DFT results

Compound; Space group; Method; Remark; Result
Mg5TiPt6; Immm; r²SCAN; -; "interband ε_2 at 3 eV 13; interband ε_2 at 5 eV 6.2"
PtSSe; P21/m; r²SCAN+rVV10; -; "in-plane conduction-band effective mass 0.29 mₑ; density of states effective mass for electrons 0.84 mₑ; CB effective density of states at room temperature 1.9e+19 cm^-3; energy separation to the next conduction band 0.49 eV; effective mass of holes 0.82 mₑ; hole eff. mass (in-plane) 1.4 mₑ"
CsPuO2(CO3); P63/mmc; r²SCAN+U; -; abs(m_spin) on Pu (SOC) 2.35 μB
Ba8IrF2; C2/m; r²SCAN+rVV10; -; density of states at the Fermi level with spin-orbit coupling 0.71 per eV per atom
O6OsRbSb; Imma; r²SCAN; -; abs(m_spin) on Os (SOC) 0.68 μB
ScZrS3; P-6c2; r²SCAN; -; "average Bader volume per Sc atom 10.2 Å³; average Bader volume per Zr atom 13.1 Å³; average Bader volume per S atom 28.8 Å³"
Br2LaS2; C2/m; r²SCAN+rVV10; -; electron effective mass m* 9.10 mₑ
C2Sc3Zn; P63/mmc; r²SCAN; -; "bare Drude plasma energy 3.30 eV; smallest principal Drude plasma energy ħω_p 1.52 eV; lowest volume plasmon energy E_p 12.12 eV; plasmonic figure of merit −ε′/ε″ at 633 nm 0.04; solar absorptance of an opaque sample 47 %; visible light transmission (VLT) through a 10 nm film 29 %"
B2Ni5Y; Immm; r²SCAN; -; "shortest Ni–B bond length 1.99 angstrom; shortest Y–B bond length 2.79 angstrom"
NbMnPd6; P4/mmm; r²SCAN; -; mean atomic volume 15.1 Å^3/atom
AgCu2RhSc4; R-3m; r²SCAN; -; "interband ε_2 at 3 eV 7.7; interband ε_2 at 5 eV 8.9"
La2NiO12Ra2W2; R-3m; r²SCAN+U shifted to the HSE06 gap; -; "n(E ⊥ c) at 589 nm 2.24; c-axis refractive index at 589 nm 2.17"
Na4O7P2; P212121; r²SCAN; -; electron effective mass m* 0.55 mₑ
P2Pd7Sn; I4/mmm; r²SCAN; -; "average Bader volume per Pd atom 16.2 Å³; average Bader volume per Sn atom 16.1 Å³; average Bader volume per P atom 12.9 Å³"
C3Ca2Mn2; C2/m; r²SCAN; metallic, and in good metals electrons carry most of the heat; "ratio of bulk modulus to shear modulus 2.00; longitudinal speed of sound 6.44 km/s; sound velocity v_T (shear mode) 3.53 km/s; average sound speed v_avg 3.93 km/s; Debye temperature T_D 495 K; κ_ph,min 1.3 W m-1 K-1"
SrMg14FeO16; Pmmm; r²SCAN+U; -; compression modulus 155 GPa